Calculated properties

The complex formed by Si incorporated on the Ga sublattice and the Ga vacancy (Si_Ga–V_Ga) in InGaZnO4 (P2/m, no. 10) (Ga and Zn ordered in rows, charge -1, spin 1/2, about C1 symmetry, nucleus: Zn with 4 O at 1.91 to 2.01 Å, 2.27 Å from the atom with the most spin) was studied in HSE06 (remark: this charge is never the stable one), where its eQV_zz/h (⁶⁷Zn) equals -15.0 MHz, its EFG asymmetry (V_xx − V_yy)/V_zz equals 0.59, its integrated spin magnetization in the atom's Voronoi volume equals 0.017 electrons, its l = 0 projected spin population in the atom's PAW sphere equals -0.007 electrons, its p-orbital spin population in the atom's PAW sphere equals -0.006 electrons and its d-projected spin magnetization within the atom's PAW sphere equals 0.030 electrons.